formula & space group & theory & result \\
\hline
Ag2Al2TeSe3 & C2 & r2SCAN+rVV10 & conduction-band density-of-states effective mass 0.16 m₀; NC (300 K) 1.6e+18 cm^-3; energy difference between the first and second conduction bands 0.93 eV; mh* 0.88 m₀; mdh* 1.1 m₀; Nv at 300 K 2.7e+19 cm^-3 \\
monoclinic Rb2ZrTe3 & P21/c, No. 14 & r2SCAN+rVV10 & conduction-band density-of-states effective mass 1.1 m₀; NC (300 K) 3.1e+19 cm^-3; energy difference between the first and second conduction bands 0.02 eV; mh* 0.99 m₀; mdh* 4.1 m₀; Nv at 300 K 2.1e+20 cm^-3 \\
YVO3 & Imma & r2SCAN+U & conduction-band density-of-states effective mass 4.0 m₀; NC (300 K) 2e+20 cm^-3; energy separation to the next conduction band of the same spin 0.29 eV; mh* 7.1 m₀; mdh* 11 m₀; Nv at 300 K 8.6e+20 cm^-3 \\
Cs3Rb3NiF8 & R-3m & r2SCAN+U & conduction-band density-of-states effective mass 0.50 m₀; NC (300 K) 8.9e+18 cm^-3; energy separation to the next conduction band of the same spin 1.23 eV; ΔE from CBM to opposite-spin CBM 0.03 eV; mh* 12 m₀; mdh* 15 m₀ \\
monoclinic KGeClF2 & P21/m, No. 11 & r2SCAN & conduction-band density-of-states effective mass 3.7 m₀; NC (300 K) 1.8e+20 cm^-3; energy difference between the first and second conduction bands 0.27 eV; mh* 1.5 m₀; mdh* 3.7 m₀; Nv at 300 K 1.8e+20 cm^-3 \\
rhombohedral KPaAs2 & R-3m, No. 166 & r2SCAN+rVV10 & conduction-band density-of-states effective mass 14 m₀; NC (300 K) 1.3e+21 cm^-3; energy difference between the first and second conduction bands 0.09 eV; mh* 1.8 m₀; mdh* 11 m₀; Nv at 300 K 9.3e+20 cm^-3 \\
C19H15ClN4O & Cc & r2SCAN+rVV10 & conduction-band density-of-states effective mass 3.9 m₀; NC (300 K) 1.9e+20 cm^-3; energy difference between the first and second conduction bands 0.01 eV; mh* 12 m₀; mdh* 7.5 m₀; Nv at 300 K 5.1e+20 cm^-3 \\
RbAg2CrCl8 & P-1 & r2SCAN+U+rVV10 & conduction-band density-of-states effective mass 11 m₀; NC (300 K) 9.1e+20 cm^-3; energy separation to the next conduction band of the same spin 0.12 eV; mh* 4.1 m₀; mdh* 6.8 m₀; Nv at 300 K 4.4e+20 cm^-3 \\
triclinic C19H15N3O3 & P-1, No. 2 & r2SCAN+rVV10 & conduction-band density-of-states effective mass 5.7 m₀; NC (300 K) 3.4e+20 cm^-3; energy difference between the first and second conduction bands 0.03 eV; mh* 17 m₀; mdh* 10 m₀; Nv at 300 K 7.9e+20 cm^-3 \\
tetragonal NaSr2SbO & P4/mmm, No. 123 & r2SCAN+rVV10 & conduction-band density-of-states effective mass 0.22 m₀; NC (300 K) 2.6e+18 cm^-3; energy difference between the first and second conduction bands 1.39 eV; mh* 0.20 m₀; mdh* 0.32 m₀; Nv at 300 K 4.5e+18 cm^-3 \\
trigonal SnGe2Se3 & P3m1, No. 156 & r2SCAN+rVV10 & conduction-band density-of-states effective mass 0.88 m₀; NC (300 K) 2.1e+19 cm^-3; energy difference between the first and second conduction bands 0.78 eV; mh* 0.26 m₀; mdh* 1.2 m₀; Nv at 300 K 3.3e+19 cm^-3 \\
monoclinic MgFeVMo3O14 & P21, No. 4 & r2SCAN+U & conduction-band density-of-states effective mass 10 m₀; NC (300 K) 8.4e+20 cm^-3; energy separation to the next conduction band of the same spin 0.06 eV; mh* 24 m₀; mdh* 9.5 m₀; Nv at 300 K 7.3e+20 cm^-3 \\
triclinic C17H12N2O4 & P-1, No. 2 & r2SCAN+rVV10 & conduction-band density-of-states effective mass 11 m₀; NC (300 K) 9e+20 cm^-3; energy difference between the first and second conduction bands 0.02 eV; mh* 16 m₀; mdh* 8.4 m₀; Nv at 300 K 6.1e+20 cm^-3 \\
triclinic MgS2O6·6H2O & P-1, No. 2 & r2SCAN+rVV10 & conduction-band density-of-states effective mass 1.7 m₀; NC (300 K) 5.5e+19 cm^-3; energy difference between the first and second conduction bands 0.52 eV; mh* 6.2 m₀; mdh* 8.8 m₀; Nv at 300 K 6.6e+20 cm^-3 \\
cubic Cs2LiBiBr6 & Fm-3m, No. 225 & r2SCAN+rVV10 & conduction-band density-of-states effective mass 1.5 m₀; NC (300 K) 4.8e+19 cm^-3; energy difference between the first and second conduction bands 0.78 eV; mh* 1.5 m₀; mdh* 5.9 m₀; Nv at 300 K 3.6e+20 cm^-3 \\
monoclinic BaSr(CN2)Br2 & Cm, No. 8 & r2SCAN & conduction-band density-of-states effective mass 0.46 m₀; NC (300 K) 7.7e+18 cm^-3; energy difference between the first and second conduction bands 0.48 eV; mh* 3.8 m₀; mdh* 5.4 m₀; Nv at 300 K 3.2e+20 cm^-3 \\
tetragonal Zn2PI & I-42d, No. 122 & r2SCAN+rVV10 & conduction-band density-of-states effective mass 0.19 m₀; NC (300 K) 2e+18 cm^-3; energy difference between the first and second conduction bands 0.04 eV; mh* 0.60 m₀; mdh* 1.5 m₀; Nv at 300 K 4.7e+19 cm^-3 \\
monoclinic Ag3TaBr2Cl6 & C2/m, No. 12 & r2SCAN+rVV10 & conduction-band density-of-states effective mass 4.7 m₀; NC (300 K) 2.5e+20 cm^-3; energy difference between the first and second conduction bands 0.04 eV; mh* 1.1 m₀; mdh* 2.7 m₀; Nv at 300 K 1.1e+20 cm^-3 \\
trigonal Tm2H2BrCl3 & P3m1, No. 156 & r2SCAN+rVV10 & conduction-band density-of-states effective mass 1.5 m₀; NC (300 K) 4.5e+19 cm^-3; energy difference between the first and second conduction bands 0.11 eV; mh* 2.2 m₀; mdh* 3.8 m₀; Nv at 300 K 1.8e+20 cm^-3 \\
C8H17NO8 & P-1 & r2SCAN+rVV10 & conduction-band density-of-states effective mass 11 m₀; NC (300 K) 9.5e+20 cm^-3; energy difference between the first and second conduction bands 0.39 eV; mh* 5.8 m₀; mdh* 11 m₀; Nv at 300 K 9.5e+20 cm^-3 \\
Rb2Li2ThO4 & C2/m & r2SCAN & conduction-band density-of-states effective mass 0.50 m₀; NC (300 K) 8.8e+18 cm^-3; energy difference between the first and second conduction bands 0.78 eV; mh* 5.9 m₀; mdh* 14 m₀; Nv at 300 K 1.3e+21 cm^-3 \\
orthorhombic Na2LiInP2 & Ibam, No. 72 & r2SCAN & conduction-band density-of-states effective mass 0.68 m₀; NC (300 K) 1.4e+19 cm^-3; energy difference between the first and second conduction bands 0.73 eV; mh* 0.76 m₀; mdh* 0.93 m₀; Nv at 300 K 2.2e+19 cm^-3 \\
tetragonal Cs2SeI4 & I4/mmm, No. 139 & r2SCAN+rVV10 & conduction-band density-of-states effective mass 2.9 m₀; NC (300 K) 1.3e+20 cm^-3; energy difference between the first and second conduction bands 0.82 eV; mh* 6.8 m₀; mdh* 9.8 m₀; Nv at 300 K 7.7e+20 cm^-3 \\
K3Sr2PtO6 & C2/m & r2SCAN & conduction-band density-of-states effective mass 15 m₀; NC (300 K) 1.5e+21 cm^-3; energy separation to the next conduction band of the same spin 2.34 eV; mh* 5.6 m₀; mdh* 12 m₀; Nv at 300 K 1.1e+21 cm^-3 \\